Computed values

Task: estimate the PBEsol result for a single Rh adatom on α-cristobalite SiO2(101) with 4.9 Cl per nm² (before reaction with the surface) (remark: the same calculation in r2SCAN+rVV10 missed its lab check; rests on an intact structure that is metastable against reacting with the surface).
Answer: binding energy relative to the free atom (positive = bound) 2.26 eV

Task: estimate the PBEsol result for a single copper atom on the TiN(111) surface capped by a full NH monolayer at the lattice sites of the next nitrogen layer (before reaction with the surface) (remark: the same calculation in r2SCAN+rVV10 missed its lab check; an idealized termination).
Answer: binding energy relative to the free atom (positive = bound) 2.36 eV

Q: What does r²SCAN+rVV10 give for an individual Pt adatom on the bare Ta-terminated (0001) face of θ-phase TaN (before reaction with the surface) (remark: this method missed its lab check; the program warned about an electronic state; the slab's magnetism may be an artefact)?
A: The binding energy relative to the free atom (positive = bound) is 7.51 eV.

Q: What does r²SCAN+rVV10 give for a single Mo adatom on clean Si(100)-p(2×2) with buckled dimers (before reaction with the surface) (remark: this method missed its lab check)?
A: The binding energy relative to the free atom (positive = bound) is 4.10 eV.

Q: What does r²SCAN+rVV10 give for an isolated W adatom on Cu(111) (before reaction with the surface) (remark: this method missed its lab check)?
A: The binding energy relative to the free atom (positive = bound) is 3.14 eV.

Q: What does rev-vdW-DF2 give for one titanium atom adsorbed on a 1T-phase HfS2 monolayer (before reaction with the surface) (remark: the same calculation in r2SCAN+rVV10 missed its lab check)?
A: The binding energy relative to the free atom (positive = bound) is 4.69 eV.

Task: estimate the PBEsol result for a single Al atom adsorbed on the pristine β-Si3N4(0001) surface (before reaction with the surface) (remark: the same calculation in r2SCAN+rVV10 missed its lab check; the surface is metastable, as it has a lower form).
Answer: binding energy relative to the free atom (positive = bound) 4.87 eV

Task: estimate the RPBE result for an isolated Sn adatom on the clean (010) surface of NiSi (space group Pnma, shortest axis b) (surface reaction allowed) (remark: the same calculation in r2SCAN+rVV10 missed its lab check; may include a change of the surface itself; it reacts with the surface, and a lower structure may well be missing; the thin slab distorts; the surface is metastable, as it has a lower form).
Answer: binding energy relative to the free atom (positive = bound) 3.61 eV

Task: estimate the r²SCAN+rVV10 result for a single Ag adatom on 4H-SiC(0001), with one H on each top Si atom (before reaction with the surface) (remark: this method missed its lab check).
Answer: binding energy relative to the free atom (positive = bound) 0.37 eV

Task: estimate the HSE06+D3(BJ)//r²SCAN+rVV10 result for a single Ti atom adsorbed on clean AlN(10-10) (before reaction with the surface) (remark: the same calculation in r2SCAN+rVV10 missed its lab check).
Answer: binding energy relative to the free atom (positive = bound) 3.55 eV

Q: What does PBEsol give for a single Mo adatom on bare rutile TiO2(110) (before reaction with the surface) (remark: the same calculation in r2SCAN+rVV10 missed its lab check; depends on the slab's thickness)?
A: The binding energy relative to the free atom (positive = bound) is 3.17 eV.

Q: What does r²SCAN+rVV10 give for an isolated Ir adatom on Mo(110) (before reaction with the surface) (remark: this method missed its lab check)?
A: The binding energy relative to the free atom (positive = bound) is 7.42 eV.

Q: What does r²SCAN+rVV10 give for a single Co adatom on monolayer WS2 (unreacted with the surface) (remark: this method missed its lab check)?
A: The binding energy relative to the free atom (positive = bound) is 2.14 eV.

Q: What does rev-vdW-DF2 give for a single Sb adatom on monolayer MoS2 (before reaction with the surface) (remark: the same calculation in r2SCAN+rVV10 missed its lab check)?
A: The binding energy relative to the free atom (positive = bound) is 0.50 eV.

Q: What does HSE06+D3(BJ)//r²SCAN+rVV10 give for one rhodium atom adsorbed on a 1T-phase SnS2 monolayer (before reaction with the surface) (remark: the same calculation in r2SCAN+rVV10 missed its lab check)?
A: The binding energy relative to the free atom (positive = bound) is 4.25 eV.

Task: estimate the HSE06+D3(BJ)//r²SCAN+rVV10 result for a single Ta adatom on bare InP(110) (including any reaction with the surface) (remark: the same calculation in r2SCAN+rVV10 missed its lab check; it reacts with the surface, and a lower structure may well be missing).
Answer: binding energy relative to the free atom (positive = bound) 5.82 eV